Within r²SCAN ΔSCF, an O atom (neighbours In at 2.08 Å (which has 5 O), In at 2.13 Å (5 O), In at 2.15 Å (6 O), In at 2.46 Å (6 O); 3.92 Å from the defect) at interstitial H (charge -1; as H on metal; nearest metals In at 2.1 Å, In at 2.2 Å, In at 2.4 Å, In at 2.5 Å and In at 3.2 Å) in amorphous In2O3 (remark: not checked against measurements; a learned potential made the glass; usually not the lowest form at this charge; includes a lasting rearrangement of the glass; without the cell's charged background, about 0.2 eV higher per unit of positive charge) is found to have a core-level O 1s binding-energy shift (relative to its element's mean in the defect-free film) of -0.21 eV. Within PBEsol ΔSCF on r²SCAN+rVV10 geometries, a C atom (in C4H8O; bonded to H, O and C, and to C of the surface) of reacted butanal (turned into C5H11O (with CH3 from the slab, on Si)) on a-SiO2 terminated by OSi(CH3)3 (2.1 nm⁻²) and OH (2.1 nm⁻²) (surface concentration Γ = 0.69 nm⁻²) (remark: not checked against measurements; one small patch, and a learned potential made the glass; the surface is metastable, as it has a lower form; other products may be lower) is found to have a core-level C 1s binding-energy shift (relative to C bonded to H, O and C in gaseous butanal) of -2.40 eV. Within LAK on r²SCAN geometries, a Zn atom (bonded to 4 O; 3.84 Å from the defect) at an O vacancy with one H 3.6 Å away (charge -1; as H on metal; the missing O was bonded to 1 In and 3 Zn; the metals nearest to the vacant site are In at 2.0 Å, Zn at 2.1 Å, In at 2.4 Å, In at 2.6 Å and Zn at 3.1 Å) in amorphous In-Zn oxide (In:Zn = 1:1) (remark: such values missed their lab check; a learned potential made the glass; it may ionize in a larger cell; metals trap two of the electrons, and in HSE06 such forms are almost never as stable as charge +1) is found to have a quadrupole coupling C_Q of ⁶⁷Zn of 19.5 MHz. Within RPBE//r²SCAN+rVV10, the removal of one surface atom as Nb(g) on initially bare Nb(110), after adsorbing 1.1 O per nm² (0.92 nm² cell) (remark: not checked against measurements; an upper bound) is found to have a removal energy (at the easiest site found, with any ligands taken from the surface) of 7.28 eV. Within DD-r²SCAN, a complex of substitutional arsenic and the silicon self-interstitial in diamond cubic Si (spin-polarized, total moment 1 μB at charge state +2 and 0 μB at charge state +1, not the lowest-energy structure but a metastable one at charge state +1) (remark: one charge is never the lowest (negative U); it has rearranged away from the named sites; the pair isn't bound at some charges; such values missed their lab check) is found to have an emission width at 0 K (electron capture at charge +2) of 0.12 eV. Within BEEF-vdW on rev-vdW-DF2 geometries, an ordered monolayer of the sulfonic acid C18H38O3S (R-SO3H → RSO3* + H*, R = octadecyl, H* on a surface anion) on bare rutile TiO2(110) (5.23 molecules per nm², 2 per cell) (remark: not checked against measurements; sensitive to the slab's thickness; not every molecule is bonded to the surface; protons moved, so the layer isn't quite the equation's product) is found to have a reaction energy per molecule (from the uncoated surface and the gas, negative if favourable) of -2.17 eV. An O atom (bonded to 1 In and 3 Zn; 2.11 Å from the defect) at an O vacancy (charge +2; the missing O was bonded to 4 Zn; nearest metals Zn at 2.0 Å, Zn at 2.1 Å, Zn at 2.3 Å, Zn at 2.5 Å and Zn at 3.5 Å) in amorphous InZnO_x (In/Zn = 1/2) was studied in r²SCAN (remark: not checked against measurements; a learned potential made the glass; includes a lasting rearrangement of the glass; without the cell's charged background, about 0.2 eV higher per unit of positive charge; with the core hole its sign may differ), where its initial-state O 1s binding-energy shift (relative to its element's mean in the defect-free film) equals 0.54 eV and its initial-state O 1s binding-energy shift (relative to the same atom without the defect) equals 0.28 eV. An O atom (bonded to 1 In and 2 Ga; 2.49 Å from the defect) at an O vacancy with one H 2.1 Å away (charge -1; as H on metal; the missing O was bonded to 1 In and 2 Ga; the metals nearest to the vacant site are Ga at 1.4 Å, In at 1.7 Å, Ga at 2.5 Å, Ga at 3.4 Å and Ga at 3.4 Å) in amorphous InGaO_x (In/Ga = 1/1) was studied in r²SCAN (remark: such values missed their lab check; a learned potential made the glass; the structure isn't a minimum in HSE06; metals trap two of the electrons, and in HSE06 such forms are almost never as stable as charge +1), where its quadrupole coupling C_Q of ¹⁷O equals 5.91 MHz and its field-gradient asymmetry η equals 0.19. Within RPBE, the clean RuAl(110) surface with an adsorbed Ag_6 cluster (not reacted with the substrate) (remark: the same calculation in r2SCAN+rVV10 missed its lab check; a larger cell may hold a lower, longer shape) is found to have an energy of the heaped or upright form less the flat-lying form of 0.45 eV. SiMe3(NMe2) adsorbed on bare tetragonal W2N(001), of the β-Mo2N type (0.68 intact molecules per nm²) was studied in r²SCAN+rVV10 (remark: the surface is metastable, as it has a lower form; at best metastable, as a reacted form is lower in r2SCAN+rVV10), where its shortest bond from adsorbate N to surface W equals 2.36 Å, its largest change in Si-N bond length on adsorption equals 0.085 Å, its largest change in C-N bond length on adsorption equals 0.037 Å and its largest change in C-H bond length on adsorption equals 0.017 Å. Within optB86b-vdW on r²SCAN geometries, an interstitial rhenium atom in cubic ZrC in Fm-3m, No. 225 (remark: not checked against measurements) is found to have a solution energy (against bulk Re) of 8.98 eV. Within HSE06 at r²SCAN's lattice, a complex of boron incorporated on the gallium sublattice and the nitrogen self-interstitial in wurtzite GaN (charge +2, Cs symmetry, local vibrational mode: the 2nd highest of 11) is found to have a harmonic wavenumber of 1141 cm-1. Within r²SCAN with semicore states, a Zn atom (bonded to 5 O at 1.93 to 2.37 Å) in amorphous GaZnO_x (Ga/Zn = 2/1) (quenched, defect-free, sample ID 8) (remark: such values missed their lab check; a learned potential made the glass) is found to have a quadrupole coupling C_Q of ⁶⁷Zn of 33.4 MHz. A Si atom (bonded to 1 P at 2.33 Å and 3 Si at 2.37 to 2.42 Å; bonded to the added P; 1.6 Å into the Si from the interface) at a Si dangling bond (backed by two Si and one O) with P in place of the Si (charge 0; 0.4 Å into the Si from the interface) in a stack of HfO2/Si(001) was studied in HSE (remark: one small model of the interface), where its intrinsic-atomic-orbital (IAO) charge of Si (ground state) equals -0.03 e. A W atom (in C4O4W; bonded to 4 C, and to 3 Co of the surface) of the adsorbed product of the step W(CO)5* → W(CO)4* + CO* (earlier: W(CO)6 dissociates at its bond to CO) on adsorbate-free Co (0001) facet (surface concentration Γ = 1.19 nm⁻²) was studied in r²SCAN ΔSCF on r²SCAN+rVV10 geometries (remark: its lab check passed, but had no case like this; its calibration, in a metal, may not carry over; the product may have lower forms; less sure for a transition metal in a compound), where its core-level W 4f7/2 binding energy (from the Fermi level, calibrated to one measured line) equals 30.80 eV. A complex of substitutional phosphorus and a single vacancy in diamond-cubic Ge in Fd-3m, No. 227 (at the measured lattice, charge 0, spin 1/2, about Cs symmetry, nucleus: Ge with 3 Ge at 2.46 to 2.48 Å, with the most spin) was studied in HSE (remark: probably depends on the cell's size; sensitive to the k-mesh; rough, as it's sensitive to the k-mesh; the isotropic part lacks core polarization), where its principal ⁷³Ge hyperfine value (smallest in size) equals -160 MHz, its principal ⁷³Ge hyperfine value (middle in size) equals -160 MHz and its principal ⁷³Ge hyperfine value (largest in size) equals -207 MHz.